Calculated properties

1. cubic spinel calcium ferrite, compare: mixture: PBEsol against the same mixture PBEsol decomposition energy ΔE_decomp (compound minus competing-phase mixture) 129 meV per atom
2. Fr2GeRnF6 (I4/mmm, no. 139), compare: mixture: PBEsol against the same mixture PBEsol decomposition energy ΔE_decomp (compound minus competing-phase mixture) 28 meV per atom
3. Ti7Ni16Si6 (Fm-3m, no. 225), compare: mixture: PBEsol against the same mixture PBEsol decomposition energy ΔE_decomp (compound minus competing-phase mixture) 41 meV per atom
4. (S4)(PF6)2 (C2/m, no. 12), compare: mixture: PBEsol against the same mixture PBEsol decomposition energy ΔE_decomp (compound minus competing-phase mixture) -7 meV per atom
5. CsAs3F10 (Cm, no. 8), compare: mixture: PBEsol against the same mixture PBEsol decomposition energy ΔE_decomp (compound minus competing-phase mixture) 33 meV per atom
6. Ba2BiTaO6 (R-3), compare: mixture: PBEsol against the same mixture PBEsol decomposition energy ΔE_decomp (compound minus competing-phase mixture) -1 meV per atom
7. BaSrS2 (R-3m, no. 166), compare: mixture: PBEsol against the same mixture PBEsol decomposition energy ΔE_decomp (compound minus competing-phase mixture) 11 meV per atom
8. PaNi2B2C (I4/mmm, no. 139), compare: mixture: PBEsol against the same mixture PBEsol decomposition energy ΔE_decomp (compound minus competing-phase mixture) -10 meV per atom
9. CsRb4F5 (C2/m), compare: mixture: PBEsol against the same mixture PBEsol decomposition energy ΔE_decomp (compound minus competing-phase mixture) 37 meV per atom
10. RbCu2Br3 (Cmcm, no. 63), compare: mixture: PBEsol against the same mixture PBEsol decomposition energy ΔE_decomp (compound minus competing-phase mixture) 4 meV per atom
11. Pr3Pt3Bi4 (I-43d, no. 220), compare: mixture: PBEsol against the same mixture PBEsol decomposition energy ΔE_decomp (compound minus competing-phase mixture) 33 meV per atom
12. Ho4OsZn3 (Im-3m, no. 229), compare: mixture: PBEsol against the same mixture PBEsol decomposition energy ΔE_decomp (compound minus competing-phase mixture) 34 meV per atom